When Ru substituting for Co (next to 4 Al, 4 Co and 4 Ta) in TaNbCo3Al3 (P4mm) (1 in 12) is calculated with SevenNet-l3i5 (machine-learned potential), the substitution energy is -0.30 eV.
When a Cl substitutional on S (next to 1 Cu, 1 Hf and 2 Sc) in scandium copper hafnium sulfide ScCuHfS4 (Imma) (1/16 substitution) is calculated with MS-PBEl (remark: doubtful: it includes the strain energy of another functional's geometry), the substitution energy is 0.03 eV.
When a Sb substitutional on Zn in ordered Cd0.75Zn0.25O (Pmn21) (1/4 substitution) is calculated with HSE06 (remark: doubtful: it includes the strain energy of another functional's geometry), the substitution energy is 1.72 eV.
We ran HSE06 on Te substituting for Se (site 1 of 3) in CdHg3Se4 (Pmn21) (1 in 16) (remark: doubtful: it includes the strain energy of another functional's geometry) and found that its substitution energy is 0.22 eV.
We ran PET-MAD-S 1.6 (machine-learned potential) on an Ag substitutional on In in platinum indium phosphide Pt8In2P (Cmmm) (1/6 substitution) and found that its substitution energy is 1.86 eV.
We ran LDA on an Au substitutional on Te (site 3 of 3) in alpha-arsenic(III) telluride (1/18 substitution) (remark: doubtful: it includes the strain energy of another functional's geometry) and found that its substitution energy is 0.96 eV.
We ran r²SCAN+rVV10 on an As substitutional on Sn in NaCl-type tin(II) selenide (1/16 substitution) (remark: doubtful: the cells may differ in a second way, such as a distortion that only some of them made, so their differences needn't come from the stated change) and found that its substitution energy is 1.55 eV.
We ran r²SCAN+rVV10 on an Au substitutional on Pb (site 2 of 2) in PZT 50/50 (Pb2ZrTiO6) (R3m) (1/8 substitution) and found that its substitution energy is 4.37 eV.
We ran LDA on a Mn substitutional on Ge (site 5 of 7) in Ge7C5 (Cm) (1/21 substitution) (remark: doubtful: it includes the strain energy of another functional's geometry) and found that its substitution energy is 0.86 eV.
When an As substitutional on Te (next to 2 Cd and 2 Zn) in Zn2CdSeTe2 (Cm) (1/12 substitution) is calculated with PBEsol (remark: doubtful), the substitution energy is 1.13 eV.
We ran r2SCAN on a Si substitutional on Se (site 1 of 2) in 4Hb-tantalum diselenide (P63/mmc) (1/24 substitution) (remark: doubtful: it includes the strain energy of another functional's geometry) and found that its substitution energy is 2.48 eV.
When an Ag substitutional on Fe in ε-iron monosilicide (1/32 substitution) is calculated with r²SCAN+rVV10, the substitution energy is 1.88 eV.
We ran HSE06 on an Au substitutional on Ni (next to 6 Al and 6 Ni) in Ni-Al compound Ni5Al3 (Cmmm) (1/20 substitution) and found that its substitution energy is 0.74 eV.
We ran HSE06 on an As substitutional on P in magnesium nickel phosphide MgNiP (P63/mmc) (1/8 substitution) (remark: doubtful: it includes the strain energy of another functional's geometry) and found that its substitution energy is 0.46 eV.
When a Sn substitutional on In in Ti-Ag-Zn-In compound TiAgZnIn (P4mm) (1/8 substitution) is calculated with r2SCAN, the substitution energy is 0.19 eV.
When a Ta substitutional on Bi in alpha-BFO (1/8 substitution) is calculated with PBEsol (remark: doubtful), the substitution energy is -3.05 eV.
We ran r2SCAN on a Ge substitutional on Ga in indium gallium aluminum phosphide InGa2AlP4 (P-42m) (1/8 substitution) and found that its substitution energy is 1.94 eV.
When a Pd substitutional on Hf (15-fold site) in hafnium silicide Hf5Si3 (P-31m) (1/30 substitution) is calculated with r²SCAN+SOC (remark: doubtful: it includes the strain energy of another functional's geometry), the substitution energy is 1.22 eV.
When a Bi substitutional on Pd in L12 Pd3V (1/24 substitution) is calculated with r2SCAN (remark: doubtful), the substitution energy is 0.53 eV.
We ran optB86b-vdW on In substituting for V in tetragonal zircon BiVO4 (I41/amd) (1 in 6) (remark: doubtful: it includes the strain energy of another functional's geometry) and found that its substitution energy is 7.55 eV.
We ran HSE06 on a S substitutional on O (4-fold site) in orthorhombic calcium metagermanate perovskite (1/24 substitution) and found that its substitution energy is 4.72 eV.
When a Mg substitutional on Cd in cubic perovskite cesium cadmium fluoride (Pm-3m) (1/7 substitution) is calculated with HSE06 (remark: doubtful: it includes the strain energy of another functional's geometry), the substitution energy is -3.77 eV.
When Mn substituting for Co in UCo2Ge2 (I4/mmm) (1 in 10) is calculated with LDA (remark: doubtful: it includes the strain energy of another functional's geometry), the substitution energy is 0.37 eV.
We ran r2SCAN on a F substitutional on O (site 2 of 4) in SnCd2Si2O8 (C2/m) (1/16 substitution) and found that its substitution energy is 1.37 eV.